Simulation summary

* GaAs: DD-r²SCANH with spin-orbit coupling Eg^dir − Eg (DD-r2SCANH) 0.00 eV
* CaO: DD-r²SCANH Eg^dir − Eg (DD-r2SCANH) 0.43 eV
* VNbO₅ [P4/n]: DD-r²SCANH with spin-orbit coupling Eg^dir − Eg (DD-r2SCANH) 0.10 eV
* In₁₀MgSe₁₀S₆ [R3m]: DD-r²SCANH with spin-orbit coupling Eg^dir − Eg (DD-r2SCANH) 0.00 eV
* Ga₅In₃O₁₂ [Ia3̄d]: DD-r²SCANH with spin-orbit coupling Eg^dir − Eg (DD-r2SCANH) 0.00 eV
* orthorhombic W₃Y₂O₁₂: DD-r²SCANH with spin-orbit coupling Eg^dir − Eg (DD-r2SCANH) 0.06 eV
* TiBaN₂ [Pbca]: DD-r²SCANH with spin-orbit coupling Eg^dir − Eg (DD-r2SCANH) 0.00 eV
* Si₆C₆H₇ [Cm]: DD-r²SCANH Eg^dir − Eg (DD-r2SCANH) 0.00 eV